Computed values

beta-Si3N4, nitrogen–silicon divacancy (V_{N}–V_{Si}), charge 0, spin 1/2, on the N site with 3 Si at a mean 1.73 Å, about Cs symmetry, nucleus: Si with 4 N at 1.73 to 1.74 Å, 4.04 Å from the atom with the most spin, mean of 2 alike by PBEsol on HSE06 geometries (remark: the isotropic part lacks core polarization) => ²⁹Si isotropic hyperfine coupling constant -2.43 MHz, anisotropic HF interaction constant b for ²⁹Si (defined by A∥ = a + 2b) -0.52 MHz
Si, rhodium at a substitutional site, charge 0, spin 1/2, about C3v symmetry, nucleus: Si with 4 Si at 2.35 to 2.36 Å, 7.79 Å from the atom with the most spin, mean of 3 alike by r2SCAN on HSE06 geometries (remark: sensitive to the k-mesh; the isotropic part lacks core polarization) => ²⁹Si isotropic hyperfine coupling constant -14.5 MHz, anisotropic HF interaction constant b for ²⁹Si (defined by A∥ = a + 2b) -1.87 MHz
4H-SiC (P63mc), Fe on Si's site, 4H polytype, charge +2, spin 1, on the hexagonal site of Si, about C3v symmetry, nucleus: Si with 4 C at 1.87 to 1.93 Å, 3.11 Å from the atom with the most spin, mean of 3 alike by HSE06 (remark: may be spin-contaminated; the isotropic part lacks core polarization) => ²⁹Si isotropic hyperfine coupling constant -9.67 MHz, anisotropic HF interaction constant b for ²⁹Si (defined by A∥ = a + 2b) -1.18 MHz
α-quartz SiO2 (P3_221, trigonal), chromium incorporated on the silicon sublattice, charge +1, spin 1/2, about C2 symmetry, nucleus: Si with 4 O at 1.59 to 1.69 Å, 3.15 Å from the atom with the most spin, mean of 2 alike by DD-PBE0 on HSE06 geometries (remark: the isotropic part lacks core polarization) => ²⁹Si isotropic hyperfine coupling constant -10.1 MHz, anisotropic HF interaction constant b for ²⁹Si (defined by A∥ = a + 2b) -1.08 MHz